DFT results

Calculations on the Zr-Nb pair (Zr_Hf–Nb_Hf) in monoclinic HfO2 [P21/c, No. 14] (charge -1, spin 1, about C1 symmetry, nucleus: Hf with 7 O at 2.06 to 2.25 Å, 3.39 Å from the atom with the most spin) with DD-PBE0 on HSE06 geometries yield a net spin on the atom (in its Voronoi cell) of 0.007 electrons.
Calculations on the complex formed by a Si-site vacancy and substitutional vanadium on the Si site in 4H-CSi [P63mc, No. 186] (4H polytype, charge -1, spin 1, on the hexagonal site of Si and the quasi-cubic site of Si, about Cs symmetry, nucleus: Si with 4 C at 1.84 to 1.90 Å, 1.84 Å from the atom with the most spin, mean of 2 alike) with PBEsol on HSE06 geometries yield a net spin on the atom (in its Voronoi cell) of 0.014 electrons.